Within hybrid DFT (HSE06), the point defect Cd_Zn in CuZnAs (F4̄3m, cubic) (substitution level 1/8) is found to have a substitution energy of 0.29 eV.
The point defect B_Be in K₂SrBe₂F₈ (R3̄m, rhombohedral) (substitution level 1/8) was studied in DFT (r2SCAN), where its substitution energy equals 5.80 eV.
Within hybrid DFT (HSE06), the point defect Si_In (site 2 of 3) in In₃Al₂PSb₄ (Cm, monoclinic) (substitution level 1/9) (remark: doubtful: it includes the strain energy of another functional's geometry) is found to have a substitution energy of 1.59 eV.
The point defect Re_Li (site 1 of 2) in Föppl-structure LiO (substitution level 1/16) was studied in DFT-LDA (remark: doubtful: it includes the strain energy of another functional's geometry), where its substitution energy equals -4.57 eV.